DFT results

hexagonal NiSrS3 (P6_3/mmc); OFR2; DOS within ~0.2 eV of EF 0.357 states/eV per atom
RhNiCu3Al5 (P4mm), +1% biaxial strain in the (100) plane; r²SCAN (remark: doubtful); E_strain 1.193 meV per atom